With DFT-r2SCAN, we obtain for LiAuTe (space group F-43m) a theoretical bandgap of 0.00 eV.
Calculations on CaH4O2Br2 (space group C2/m) with DFT-PBEsol yield a hole conductivity effective mass (directional harmonic mean) of 1.541 m_0.
Calculations on CsRbK2Br4 (space group P2/m) (keeping the CsRbK2Cl4 lattice) with PET-OMat-S+D3(BJ) (machine-learned potential) (remark: without LO-TO splitting) yield a highest Γ-point phonon frequency of 163 cm-1.
With DFT-PBEsol, we obtain for ZrV3C4 (space group Pmm2) (remark: without LO-TO splitting) a highest Γ-point phonon frequency of 717 cm-1.
With DFT-r2SCAN, we obtain for titanium aluminide (space group Pnma) a mean atomic volume of 16.0 Å3/atom.
With DFT-r2SCAN, we obtain for Cu5Pb (space group R32) a lowest Γ-point phonon frequency excluding acoustic modes (imaginary reported as negative) of 29.59 cm-1.
With optB88-vdW, we obtain for BeZn4SSe4 (space group R3m) a theoretical bandgap of 1.57 eV.
Calculations on Ba4TeO3 (space group Pm-3m) with DFT-HSE06 (remark: doubtful: it includes the strain energy of another functional's geometry) yield an energy of mixing ΔE_mix (reference states: BaO and BaTe, both in space group Fm-3m) of 549.6 meV/atom.